1.3×10²¹ cm⁻³ Mg-doped SiC (polytype 4H, P63mc, C-site dopant fraction 2.78%) (periodic array of neutral dopants, site beside 4 Si (quasi-cubic), at the undoped r2SCAN lattice, site symmetry 1, no spin-orbit coupling) was studied in LAK on r2SCAN geometries (remark: not checked against measurements; another form is close in energy, and other methods may prefer it), where its scattering potential of the dopant for valence band holes (product of cell volume and r.m.s. matrix element, wave vector change 0.79 Å⁻¹, 0.27 eV from the band edge) equals 88 eV Å³.
GaAlAs₂:Mg (P-4m2, 12.5% of Ga sites, [Mg] = 1.4×10²¹ cm⁻³) (periodically doped ordered alloy, neutral impurities, r2SCAN cell parameters from before doping, excluding SOC) was studied in HSE06 on r2SCAN geometries (remark: not checked against measurements), where its scattering potential of the dopant for valence band holes (product of cell volume and r.m.s. matrix element, wave vector change 0.78 Å⁻¹, 0.23 eV from the band edge) equals 51 eV Å³.